Computed values

PBE gives a neutral Ga vacancy in In3GaN4 [P3m1] (32-atom cell) a net spin magnetic moment per cell of 2.996 μB and a highest spin magnetic moment among all atomic sites of 0.494 μB.